DFT results

When the point defect Ag_Ir in tetragonal Ti4MnIr in P4/mmm (1 out of 4) is calculated with r2SCAN meta-GGA, the substitutional energy is 2.47 eV. We ran DFT (PBEsol) on the point defect Os_Fe (site 2 of 3) in tetragonal Fe6GaSi in P4/mmm (8.33% Os doping) and found that its unit-cell edge length a is 3.971 angstrom, its c lattice constant is 5.658 angstrom, its avg. dopant–NN distance (8 neighbors) is 2.499 angstrom and its change in cell volume per atom is 1.695 %. When tetragonal Ni2ZrGe2 (100) in P4/nmm (5.7 Å thick film) is calculated with DFT (PBEsol), the density of states within about 0.2 eV of the Fermi energy is 0.761 states/eV per atom. When monoclinic InAl3AsSb3 (010) in Cm (8.7 Å thick film) is calculated with HSEsol, the electron affinity (EA) is 3.95 eV. We ran PET-MAD-S 1.6 (machine-learned potential) on the point defect Sb_Te (next to 4 Tl and 2 Zr) in monoclinic Tl4ZrTe4 in C2/m (1 out of 12) and found that its substitutional energy is 1.39 eV. We ran r2SCAN meta-GGA on rhombohedral Ca2BiS (11-20) in R-3m (6.0 Å thick film) and found that its average distance from each atom to its closest neighbor is 2.861 angstrom, its extent of the slab's atomic coordinates along the surface normal is 4.088 angstrom and its minimum nearest-neighbour distance is 2.756 angstrom. When Ni substituting for Pt (site 3 of 3) in Pt5Au in P4/mmm (20% Ni) is calculated with r²SCAN+SOC, the density of states within about 0.4 eV of the Fermi energy is 0.993 states/eV per atom, the largest on-site spin moment is 0.995 μ_B and the largest single-atom μ_orb (magnitude) is 0.072 μ_B. We ran HSE06 hybrid DFT on In substituting for Si (4-fold site) in Ca2Rh4AlSi3 in C222 (1 in 9) and found that its substitutional energy is 0.64 eV. When the (11-20) surface of LaInAl in P-6m2 (11.9 Å film) is calculated with vdW-DF3-opt1, the density of states within about 0.2 eV of the Fermi energy is 0.715 states/eV per atom. We ran WC on tetragonal TiFePt2 (100) in I4/mmm (3.8 Å thick film) (remark: doubtful) and found that its WF is 4.41 eV. We ran rVV10 on a neutral Te vacancy (site 3 of 3) in Ti2Mo2S5Te3 in P3m1 (36-atom cell, from the pure elements) and found that its E_f is 2.07 eV. When hexagonal NiZn2Al6 (10-10) in P-62m (11.9 Å thick film) is calculated with DFT (PBEsol), the density of states within about 0.2 eV of the Fermi energy is 0.346 states/eV per atom. When rhombohedral ordered Sn0.4Ge0.6Te in R3m is calculated with HSE06 hybrid DFT, the calculated largest energy gap near the Fermi level is 0.646 eV and the calculated energy gap between occupied and unoccupied states is 0.646 eV. When the point defect Li_Cu in hexagonal AuCu3 in P6_3/mmc (1 out of 18) is calculated with r²SCAN+SOC, the density of states within about 0.4 eV of the Fermi energy is 0.305 states/eV per atom. We ran DFT (PBEsol) on the neutral point defect Va_Zn in tetragonal YSc2Zn in P4mm (32-atom supercell, referenced to the pure elements) and found that its E_f is 1.42 eV. We ran r2SCAN meta-GGA on tetragonal WIr (110) in P4/mmm (11.7 Å thick film) and found that its average distance from each atom to its closest neighbor is 2.683 angstrom, its extent of the slab's atomic coordinates along the surface normal is 9.565 angstrom and its minimum nearest-neighbour distance is 2.646 angstrom. When rhombohedral CoAuSn6 in R-3 is calculated with PET-OMat-S (machine-learned potential), the V/N is 24.8 Å³ per atom. We ran MACE-MPA-0 (machine-learned potential) on rhombohedral CoPt3 (11-20) in R-3m (13.6 Å thick film) and found that its specific surface energy is 2.18 J/m^2. When orthorhombic Mn3Ni in Fmmm is calculated with DFT (PBEsol) (remark: doubtful), the unit-cell edge length a is 4.949 angstrom, the b lattice parameter is 4.950 angstrom and the c lattice constant is 13.84 angstrom. We ran rVV10 on a 2D sheet of monoclinic PtTeSe4 in C2/m (3 layers thick) and found that its density of states within about 0.2 eV of the Fermi energy is 0.215 states/eV per atom. We ran DFT (PBEsol) on tetragonal SrCa2Ga2 in P4/mbm and found that its unit-cell edge length a is 8.172 angstrom, its c lattice constant is 4.350 angstrom, its theoretical density is 3.513 g cm⁻³, its average distance from each atom to its closest neighbor is 2.980 angstrom and its minimum nearest-neighbour distance is 2.596 angstrom. We ran HSE06 hybrid DFT on orthorhombic CdHgOSe in Pca2_1 (remark: doubtful) and found that its calculated direct gap E_g,dir is 0.341 eV. We ran r²SCAN0 on monoclinic LaYNi2O5 in Pm and found that its V/N is 12.1 Å³ per atom. We ran HISS on the (101) surface of Fe2Pt3Ni in P4/mmm (10.4 Å film) (remark: doubtful: the run may have ended in a false, metastable or unconverged electronic or spin state) and found that its total magnetic moment per atom is 1.49 μB per atom. We ran HSE06 hybrid DFT on the point defect In_Tl in orthorhombic TlGaO2 in Ima2 (1 out of 8) and found that its calculated largest energy gap near the Fermi level is 2.539 eV and its calculated energy gap between occupied and unoccupied states is 2.539 eV. We ran DFT (PBEsol) on the neutral point defect Va_Al (next to 2 As and 2 Sb) in orthorhombic In4Al4As3Sb5 in Fmm2 (32-atom supercell, referenced to the pure elements) and found that its E_f is 2.54 eV. We ran DFT-LDA on the neutral point defect Cd_Te in trigonal Cd3S2Te in P3m1 (24-atom supercell) (remark: doubtful) and found that its cell spin magnetic moment is 0.001 μ_B. We ran DFT (PBEsol) on orthorhombic Nb4Co5NiAl2 in Amm2 and found that its density of states within about 0.4 eV of the Fermi energy is 1.231 states/eV per atom, its modulus of rigidity (Hill average) is 94.61 GPa, its polycrystalline Young's modulus (Hill) is 248.4 GPa, its highest Γ-point phonon frequency of the simulation cell is 451.9 1/cm, its Poisson's ratio (Voigt–Reuss–Hill average) is 0.313 and its polycrystalline P-wave velocity is 6.444 km/s. We ran HSE06 hybrid DFT on the neutral point defect Va_Si in trigonal Ba3Fe3Si2TaO14 in P321 (46-atom supercell) (remark: not the ground state; doubtful: the result may owe much to the strain of another method's geometry) and found that its calculated largest energy gap near the Fermi level is 2.197 eV and its calculated energy gap between occupied and unoccupied states is 2.197 eV. When a 2D sheet of monoclinic ZrSnS2Se2 in C2/m (3 layers thick) is calculated with r²SCAN+rVV10, the calculated VBM–CBM gap is 0.29 eV. We ran DFT (PBEsol) on the point defect S_Se in tetragonal AgAl3As2Se2 in P-4m2 (1 out of 8) and found that its calculated largest energy gap near the Fermi level is 1.013 eV and its calculated energy gap between occupied and unoccupied states is 1.013 eV. We ran MACE-MPA-0+D3(BJ) (machine-learned potential) on monoclinic SnSe5 in C2/m (remark: without LO-TO splitting) and found that its highest phonon wavenumber at q = 0 (without LO–TO splitting) is 243 1/cm.